First-principles data

[r²SCAN+rVV10] free-standing (011) slab of polar orthorhombic (Pca21) HfO2 with 8 cation layers, polarization along c, NH substituted for O on both surfaces, 1 per surface per 37 Å² cell (remark: not checked against measurements; it may have no barrier to the lower form; only metastable): change from the bulk in the spacing between cation layers 1 and 2 (counted from the polarization's positive face) = -22.1 %, change from the bulk in the spacing between cation layers 2 and 3 (counted from the polarization's positive face) = 12.1 %, change from the bulk in the spacing between cation layers 3 and 4 (counted from the polarization's positive face) = -2.6 %, change from the bulk in the spacing between cation layers 4 and 5 (counted from the polarization's positive face) = 12.7 %, change from the bulk in the spacing between cation layers 5 and 6 (counted from the polarization's positive face) = -13.0 %, change from the bulk in the spacing between cation layers 6 and 7 (counted from the polarization's positive face) = 8.3 %
[r²SCAN+rVV10] free-standing (101) slab of polar orthorhombic (Pca21) Hf0.5Zr0.5O2 with 8 cation layers, P ∥ c, alternating Hf/Zr planes, 4 H2O(ads)/37 Å² on each face (remark: not checked against measurements; it may have no barrier to the lower form; only metastable): change from the bulk in the spacing between cation layers 1 and 2 (counted from the polarization's positive face) = -6.3 %, change from the bulk in the spacing between cation layers 2 and 3 (counted from the polarization's positive face) = 2.1 %, change from the bulk in the spacing between cation layers 3 and 4 (counted from the polarization's positive face) = 1.6 %, change from the bulk in the spacing between cation layers 4 and 5 (counted from the polarization's positive face) = 0.7 %, change from the bulk in the spacing between cation layers 5 and 6 (counted from the polarization's positive face) = 1.2 %, change from the bulk in the spacing between cation layers 6 and 7 (counted from the polarization's positive face) = 1.0 %
[r²SCAN+rVV10] free-standing (100) slab of antipolar orthorhombic (Pbca) ZrO2 with 6 cation layers, indexing cell 10.1 Å × 5.3 Å × 5.1 Å, H2O uptake of 4 per 27 Å² per side (remark: not checked against measurements): change from the bulk in the spacing between cation layers 1 and 2 (counted from the surface, mean of both faces) = -0.3 %, change from the bulk in the spacing between cation layers 2 and 3 (counted from the surface, mean of both faces) = -0.1 %, change from the bulk in the spacing between cation layers 3 and 4 (counted from the surface, mean of both faces) = 0.1 %